With GGA-PBEsol, we obtain for Sn substituting for Al at the Σ3 (112)[1-10] symmetric tilt grain boundary in CsCl-type NiAl (one solute atom per 0.80 nm²) (remark: not checked against measurements) a ΔE$_{seg}$ for the lowest-energy segregation site, bulk NiAl substitutional reference (negative = attractive) of -0.31 eV.
Calculations on Cl substituting for Ni at the coincidence interface of NiAl(110) with Si-terminated 3C-SiC(111) (substituting on the most open Ni site, one solute atom per 1.16 nm², matched at 10:14 surface cells, rotated by 10.9°, SiC strained by 1.4% and -0.6%) with r²SCAN (remark: not checked against measurements; an idealized interface, with no sites tried inside the SiC; the solute relaxes over 1 Å off that site) yield a solute binding energy relative to a substitutional site in bulk NiAl, negative if bound of -2.23 eV.
With r²SCAN, we obtain for Cl substitution for Al at the coincidence-lattice interface between NiAl(110) and O-terminated α-quartz SiO$_{2}$(0001) (one solute atom per 1.74 nm², with SiO$_{2}$ strained 2.9% and 0.8% to fit a 15:8 surface-cell match at 30° rotation) (remark: not checked against measurements; an idealized interface, with no sites tried inside the SiO2; the partner has distorted; a lower, rearranged form isn't counted; the solute relaxes over 1 Å off that site) a ΔE$_{seg}$ for the lowest-energy segregation site, bulk NiAl substitutional reference (negative = attractive) of -4.17 eV.